First-principles data

## tetragonal TlInF₃ [I4/mmm], (100)-oriented surface, 4.3 Å film
PET-OMAD-S (machine-learned potential) results
specific surface energy: 0.21 J m-2

## CuBi3O6 [P2/m], (110) surface, 9.5 Å film
DFT (PBEsol) results
specific surface energy: 0.45 J m-2

## tetragonal LaRuGe₃ [I4mm], (100)-oriented surface, 6.6 Å film
HSE06 hybrid DFT results
remark: doubtful: it includes the strain energy of another functional's geometry
specific surface energy: 1.23 J m-2

## tetragonal LaSc₂Al₂ [P4/mbm], (100)-oriented surface, 4.3 Å film
SevenNet-l3i5 (machine-learned potential) results
specific surface energy: 1.07 J m-2

## tetragonal Nb₅WMn₄ [P4/mmm], (110)-oriented surface, 6.5 Å film
r2SCAN meta-GGA results
remark: doubtful: the cells may be in different spin or electronic states, so their differences needn't come from the stated change
specific surface energy: 2.23 J m-2

## trigonal PdNi₅ [P3̄m1], (101̄0)-oriented surface, 4.4 Å film
vdW-DF2 results
remark: doubtful: it includes the strain energy of another functional's geometry
specific surface energy: 1.57 J m-2

## monoclinic ordered Sc₀.₇₅Ga₀.₂₅N [C2/m], (010)-oriented surface, 6.2 Å film
r2SCAN meta-GGA results
specific surface energy: 2.44 J m-2

## tetragonal Y₂Pt₂In [P4/mbm], (100)-oriented surface, 7.7 Å film
r2SCAN meta-GGA results
specific surface energy: 1.49 J m-2

## monoclinic Y₂Cu₂O₅ [C2/m], (100)-oriented surface, 11.5 Å film
DFT (PBEsol) results
specific surface energy: 0.70 J m-2

## tetragonal BaCaZn [I4mm], (100)-oriented surface, 13.5 Å film
r2SCAN meta-GGA results
specific surface energy: 0.60 J m-2

## tetragonal LaHf₂Ir₂ [I4/mmm], (100)-oriented surface, 4.5 Å film
r2SCAN meta-GGA results
specific surface energy: 1.61 J m-2

## orthorhombic CaMg₅Cu₂ [Immm], (100)-oriented surface, 10.2 Å film
HSE06 hybrid DFT results
remark: doubtful: it includes the strain energy of another functional's geometry
specific surface energy: 0.80 J m-2

## hexagonal SnBr₂ [P6₃/m], (0001)-oriented surface, 8.8 Å film
DFT (PBEsol) results
specific surface energy: 0.14 J m-2

## SrZrO3 [C2/c], (110) surface, 11.1 Å film
DFT (PBEsol) results
specific surface energy: 1.60 J m-2

## orthorhombic Co₃Pt₃Ni₂ [Immm], (100)-oriented surface, 9.1 Å film
HSE06 hybrid DFT results
remark: doubtful: it includes the strain energy of another functional's geometry
specific surface energy: 1.87 J m-2

## tetragonal Zr₈Au [I4/mmm], (001)-oriented surface, 8.4 Å film
mBEEF results
remark: doubtful: it includes the strain energy of another functional's geometry
specific surface energy: 1.41 J m-2